Calculated properties

Q: What does DFT (r2SCAN) give for an O atom (bonded to 3 In and 1 Zn at 2.10 to 2.27 Å) in amorphous InGaZnO4 (cooled at 270 K/ps) (defect-free, quenched sample 1) (remark: such values missed their lab check; a learned potential made the glass)?
A: The quadrupole coupling C_Q of ¹⁷O is -3.26 MHz and the field-gradient asymmetry η is 0.81.